First-principles data

Ca3Hg2 (space group P4/mbm) by r²SCAN -> energy liberated by reaction with solid Al 0.47 eV per Al atom, first-step aluminum uptake by weight of starting material 10.3 %